Calculated properties

Crystal & System & Method & Remark & Molecular adsorption energy (negative if bound) [eV] \\
\hline
clean Mo(110) & (diisopropylamino)silane adsorbed, simulation cell cross-section 1.12 nm² & RPBE//r2SCAN+rVV10 & not checked against measurements & -1.78 \\